Simulation summary

When splitting of chemisorbed SiBrCl into adsorbed SiCl and a bromine adatom on Si-terminated C54-type TiSi2(111) is calculated with r2SCAN+rVV10//rev-vdW-DF2 (remark: the same calculation in rev-vdW-DF2 missed its lab check; the saddle has no imaginary mode on a rigid slab; the saddle is mainly another motion than the bond's breaking), the intrinsic activation energy of the surface step, from the adsorbed reactant is 0.55 eV.
When the reaction Hf(N(CH3)2)3(NH2)* → Hf(N(CH3)2)2(NH2)* + N(CH3)2* on Hf/N-terminated HfN(100) is calculated with optB88-vdW//rev-vdW-DF2 (remark: the same calculation in rev-vdW-DF2 missed its lab check), the intrinsic activation energy of the surface step, from the adsorbed reactant is 1.22 eV.
When CF3(ads) → CF2(ads) + F(ads) on the Mo(110) surface is calculated with rev-vdW-DF2 (remark: this method missed its lab check; further bonds break past the saddle), the intrinsic activation energy of the surface step, from the adsorbed reactant is 0.09 eV.
When *CH3CH → *CH2CH + *H on Al3Ta(110) (Al-terminated) is calculated with optB88-vdW//rev-vdW-DF2 (remark: the same calculation in rev-vdW-DF2 missed its lab check), the intrinsic activation energy of the surface step, from the adsorbed reactant is 1.28 eV.
When the elementary step CH2N* → HCN* + H* at the Ni/Si-terminated (111) surface of NiSi is calculated with r2SCAN+rVV10//rev-vdW-DF2 (remark: the same calculation in rev-vdW-DF2 missed its lab check), the intrinsic activation energy of the surface step, from the adsorbed reactant is 1.50 eV.
When the elementary step PF2* → PF* + F* at the Al/Rh-terminated (110) surface of RhAl is calculated with rev-vdW-DF2 (remark: this method missed its lab check; the saddle has no imaginary mode on a rigid slab), the intrinsic activation energy of the surface step, from the adsorbed reactant is 0.33 eV.
We ran RPBE//rev-vdW-DF2 on the elementary step AlH(CH2CHCH2)* → Al(CH2CHCH2)* + H* at the Al/Co-terminated (110) surface of CoAl and found that its intrinsic activation energy of the surface step, from the adsorbed reactant is 0.04 eV.
When the surface reaction PF3* → PF2* + F* on the Si-terminated IrSi(011) surface (axes b < a < c) is calculated with rev-vdW-DF2 (remark: this method missed its lab check), the intrinsic activation energy of the surface step, from the adsorbed reactant is 0.36 eV and the energy of the activated complex relative to the reactant in the gas phase is -0.94 eV.
When the reaction CoCp(CO)* → Co(CO)* + (Cp)* on Si-terminated CoSi2(111) is calculated with r2SCAN+rVV10//rev-vdW-DF2 (remark: the same calculation in rev-vdW-DF2 missed its lab check), the intrinsic activation energy of the surface step, from the adsorbed reactant is 0.50 eV.
We ran rev-vdW-DF2 on the reaction Ru(C2H5)Cp(CO)2* → RuCp(CO)2* + C2H5* on Ru(0001) precovered with 10.1 O per nm² (periodic surface cell of 1.59 square nanometres) (remark: this method missed its lab check on clean surfaces' barriers) and found that its intrinsic activation energy of the surface step, from the adsorbed reactant is 0.80 eV.
We ran rev-vdW-DF2 on the reaction Al(CH3CH(CH2)CH3)Cl* → Al(CH3CH(CH2)CH3)* + Cl* on Al/Sc-terminated Al3Sc(111) (remark: this method missed its lab check) and found that its intrinsic activation energy of the surface step, from the adsorbed reactant is 0.19 eV.
When the reaction Rh(cod)(Cp)* → Rh(cyclo[CCHCHCHCH])(cod)* + H* on Rh(111) precovered with 5.7 NH per nm² (1.57 nm² cell, cod: 1,5-cyclooctadiene) is calculated with optB88-vdW//rev-vdW-DF2 (remark: the same calculation in rev-vdW-DF2 missed its lab check on clean surfaces' barriers), the intrinsic activation energy of the surface step, from the adsorbed reactant is 0.96 eV.
When the reaction Zn(acac)* → Zn* + acac* on Ni(111) (acac: acetylacetonate) is calculated with RPBE//rev-vdW-DF2, the intrinsic activation energy of the surface step, from the adsorbed reactant is 1.48 eV.
When the reaction Ta(N(CH3)2)(NH3)* → Ta(N(CH3)2)* + NH3* on N-terminated ε-TaN(10-11) is calculated with optB88-vdW//rev-vdW-DF2 (remark: the same calculation in rev-vdW-DF2 missed its lab check), the intrinsic activation energy of the surface step, from the adsorbed reactant is 0.76 eV.
When the surface reaction CH3C(N)NC(CH)O_ads → CH3C(N)N_ads + CHCO_ads over Cu(111) is calculated with optB88-vdW//rev-vdW-DF2 (remark: the same calculation in rev-vdW-DF2 missed its lab check), the intrinsic activation energy of the surface step, from the adsorbed reactant is 1.00 eV.
We ran r2SCAN+rVV10//rev-vdW-DF2 on HCOO(ads) → CO2(ads) + H(ads) on the Ir(111) surface (remark: the same calculation in rev-vdW-DF2 missed its lab check) and found that its intrinsic activation energy of the surface step, from the adsorbed reactant is 1.06 eV.